First-principles data

Within PBEsol+U, pyrophanite (TiMnO3) [#148] is found to have a static permittivity of 23.2. Experiment gives it a static permittivity of 20.4 (ceramic, microwave frequency).